Computed values

amorphous Ga-Zn oxide (Ga:Zn = 5:1), Ga atom (bonded to 4 O; to 5 O without the defect; 2.42 Å from the defect) at an O vacancy (charge +2; the missing O was bonded to 3 Ga; nearest metals Ga at 1.8 Å, Ga at 2.4 Å, Ga at 2.6 Å, Ga at 2.9 Å and Ga at 3.3 Å) by LAK on r2SCAN geometries (remark: such values missed their lab check; a learned potential made the glass; includes a lasting rearrangement of the glass) -> quadrupole coupling C_Q of ⁷¹Ga -23.1 MHz
glassy Ga2O3, Ga atom (bonded to 4 O at 1.80 to 1.92 Å), defect-free quenched configuration #5 by HSE06 on r2SCAN geometries (remark: such values missed their lab check; a learned potential made the glass) -> quadrupole coupling C_Q of ⁷¹Ga 28.7 MHz
amorphous phase of In-Ga-Zn-O with 1:4:1 cation stoichiometry, Ga atom (bonded to 4 O; 3.68 Å from the defect) at an O vacancy holding one H (charge +1; as H on metal; the missing O was bonded to 1 In and 2 Ga; nearest metals Ga at 2.1 Å, In at 2.5 Å, Ga at 2.6 Å, Ga at 3.2 Å and Ga at 3.4 Å) by HSE06 on r2SCAN geometries (remark: such values missed their lab check; a learned potential made the glass) -> quadrupole coupling C_Q of ⁷¹Ga 21.0 MHz
amorphous ternary oxide containing indium and gallium in a mole ratio of 1 to 5, Ga atom (bonded to 5 O; 3.91 Å from the defect) at interstitial H (charge +1; as a hydroxyl; nearest metals Ga at 2.3 Å, In at 2.6 Å, Ga at 2.7 Å, In at 2.9 Å and In at 2.9 Å) by r2SCAN (remark: such values missed their lab check; a learned potential made the glass) -> quadrupole coupling C_Q of ⁷¹Ga 12.8 MHz, field-gradient asymmetry η 0.61